[DFT (r2SCAN)] Y2Be2GeO7 (P-421m), at 300 K: 50% quantile of the κL-weighted phonon frequency distribution = 62 cm^-1, 90% quantile of the κL-weighted phonon frequency distribution = 198 cm^-1
[DFT (r2SCAN)] monoclinic WMgO4, at T = 600 K: 50% quantile of the κL-weighted phonon frequency distribution = 76 cm^-1, 90% quantile of the κL-weighted phonon frequency distribution = 370 cm^-1
[DFT (r2SCAN)] Mg5SeS4 (I4/mmm), at T = 600 K: 50% quantile of the κL-weighted phonon frequency distribution = 65 cm^-1, 90% quantile of the κL-weighted phonon frequency distribution = 201 cm^-1
[DFT (r2SCAN)] orthorhombic NiGe (Pnma), at T = 300 K: 50% quantile of the κL-weighted phonon frequency distribution = 78 cm^-1, 90% quantile of the κL-weighted phonon frequency distribution = 175 cm^-1